DFT results

GGA-PBEsol predicts that In_Ir at the 60° 1/2⟨110⟩ dislocation in Ir (space group Fm$\bar{3}$m) (b = 1/2⟨110⟩, ξ ∥ ⟨110⟩, (111) glide plane, defect repeated periodically every 8.1 Å along the line) has a lowest-energy site to core center distance of 3.6 Å.
r²SCAN predicts that germanium interstitial at the Lomer edge dislocation in Ge (space group Fd$\bar{3}$m) (Burgers vector 1/2⟨110⟩, line along ⟨110⟩, glide plane (001), core structure: 5/7 ring, one defect per 16.1 Å of line) (remark: the crystal between the cell's cores is strongly sheared) has a distance of the lowest-energy site from the dislocation core centre, charge state 0 of 1.0 Å and a ΔV/V (Voronoi) of its most favorable site in the clean core (q = 0) of 9.9 %.
GGA-PBEsol predicts that interstitial H at the 1/2⟨111⟩ edge dislocation in Nb (space group Im-3m) (Burgers vector 1/2⟨111⟩, line along ⟨112⟩, glide plane (110), one defect per 8.0 Å of line) has a lowest-energy site to core center distance of 2.4 Å.